Within r2SCAN+rVV10, the band of the Hf-N stretch of NH bonded to Hf and N (mixed with the rock of NH2 bonded to Hf and Si; one mode per cell) at the reacting site after the step N-HfCl3* + N2H4 → N-HfCl2(NHNH2)* + HCl (earlier: HfCl4 binds at N-H and loses Cl as HCl) on β-Si$_{3}$N$_{4}$(0001) with surface densities of 6.0 nm⁻² for NH$_{2}$ and 6.0 nm⁻² for NH (cell area 1.5 nm²) (remark: not checked against measurements; the product may have lower forms; less sure, as it couples to atoms that were held) is found to have an infrared intensity (per cell, field normal to the surface) of 8.5 km/mol. Within PBEsol, the band of the antisymmetric Si-O stretch of O bonded to two Si (one mode per cell) at the reacting site after the step O-SiMe3* + SiH2Cl2 → O-SiH2Cl* + SiMe3Cl (earlier: SiMe3(NMe2) binds at O-H and loses NMe2 as HNMe2) on α-cristobalite SiO2(101) with 4.9 single silanols per nm² (1.6 nm² cell) (remark: not checked against measurements; the product may have lower forms; rough, from few k-points) is found to have an infrared intensity (per cell, summed over both in-plane directions) of 92 km/mol. The band of the symmetric C-H stretch of CH3 bonded to Ga (one mode per cell) at the reacting site after the step AlMe2* → AlMe* + Me* (earlier: AlMe3 monomer dissociates at its bond to Me) on clean amorphous InGaZnO$_{4}$ surface (cell area 1.2 nm²) was studied in PBEsol (remark: not checked against measurements; one small patch, and a learned potential made the glass; the product may have lower forms), where its infrared intensity (per cell, field normal to the surface) equals 1.1 km/mol. Within r2SCAN+rVV10, the band of the bend of CH bonded to C and Si (the lower in wavenumber of 2 such; one mode per cell) at the reacting site after the step C2H2(g) → C2H2* (at the two atoms of one dimer (bare Si and bare Si)) on otherwise H-covered Si(001)-2×1 (2.4 nm² cell) (remark: not checked against measurements; the product may have lower forms) is found to have an infrared intensity (per cell, field normal to the surface) of 0.0 km/mol. The band of the rock of CH3 bonded to Ru and Si (the 3rd highest in wavenumber of 3 such; 2 modes per cell) at the reacting site before the step SiMe3* → SiMe2* + Me* (earlier: SiMe3(NMe2) dissociates at its bond to NMe2) on pristine Ru(0001) (cell area 1.0 nm²) was studied in r2SCAN+rVV10 (remark: not checked against measurements), where its infrared intensity (per cell, field normal to the surface) equals 0.0 km/mol. The band of the torsion of CH3 bonded to Si (mixed with the skeletal bend at OH bonded to two Al; 3 modes per cell) at the reacting site before the step O-SiMe3* + ZnEt2 → O-ZnEt* + SiMe3Et (earlier: SiMe3(NMe2) binds at O-H and loses NMe2 as HNMe2) on hydroxylated α-Al$_{2}$O$_{3}$(0001) (15.3 bridging OH/nm²) (cell area 1.4 nm²) was studied in PBEsol (remark: not checked against measurements; less sure, as it couples to atoms that were held; rough, from few k-points), where its infrared intensity (per cell, summed over both in-plane directions) equals 23 km/mol. The band of the bend of OH bonded to two Hf (mixed with the symmetric Hf-O stretch of OH bonded to two Hf; the 7th highest in wavenumber of 7 such; one mode per cell) at the reacting site after the step O-HfCl3* + H2O → O-HfCl2(OH)* + HCl (earlier: HfCl4 binds at O-H and loses Cl as HCl) on amorphous HfO$_{2}$ with 6.7 OH/nm² (cell area 1.2 nm²) was studied in PBEsol (remark: not checked against measurements; one small patch, and a learned potential made the glass; the product may have lower forms), where its infrared intensity (per cell, field normal to the surface) equals 2.0 km/mol.